Compound, Symmetry, Case, Theory, Remark, Minimum site-exchange energy of two unlike atoms [eV]
cubic ScNi3, Pm-3m, -, r²SCAN, -, 2.15
monoclinic LiLaO2, P2_1/c, -, r²SCAN, -, 1.96
trigonal VFe3Si2, P-3m1, -, r²SCAN, -, -0.14
monoclinic Th3OsTe2, C2/m, -, r2SCAN+rVV10, -, 1.17
triclinic InSb2Se, P-1, -, r2SCAN+rVV10, -, 1.33
tetragonal CaNiSb2, P4/nmm, -, r²SCAN, -, 1.50
tetragonal Cd2SnSiP4, I-4, elements: metals, r2SCAN+rVV10, -, 0.24
tetragonal LaMgSb2, P4/nmm, -, r²SCAN, another defect is cheaper, 1.41
orthorhombic Pd2TlTe, Pbcm, -, r2SCAN+rVV10, -, -0.26
tetragonal Fe3Ni12Rh, P4/mmm, -, r²SCAN, -, -0.12
monoclinic Ba2ZnTeO6, C2/m, elements: metals, r²SCAN, another defect is cheaper, 3.05
trigonal HfMnSb2, P-3m1, -, r²SCAN, -, 0.76
cubic Fe7Os, Im-3m, -, r²SCAN, -, -0.25
nordenskiöldine (CaSn(BO3)2), -, -, r2SCAN+U, -, 2.81
Bi4As2S3, P-3m1, -, HSE06+D3, -, 1.28
tetragonal Ag3CuS2, I4_1/a, -, r²SCAN, -, 0.33